compound	symmetry	theory	result
Cu1 F6 K1 Mn1	P2/m	r2SCAN meta-GGA	density 3.60 g/cm³; energy above competing phases 40 meV/atom; cohesive energy 4.05 eV/atom
KPt2InS6	C2/m	r2SCAN meta-GGA	magnetic moment 0.00 μB per atom